{"compound": "orthorhombic NaRhBi", "space_group": "Pnma, #62", "method": "r2SCAN meta-GGA", "density ρ [g/cm^3]": 8.34, "signed distance to the hull of all other phases (positive above) [meV per atom]": 47, "cohesion energy [eV/atom]": 3.19, "density of states at the Fermi level [per eV per atom]": 0.42}
{"compound": "monoclinic BaAg2PbS3", "space_group": "P2_1/c, #14", "method": "r²SCAN+rVV10", "density ρ [g/cm^3]": 6.20, "signed distance to the hull of all other phases (positive above) [meV per atom]": 66, "cohesion energy [eV/atom]": 3.87}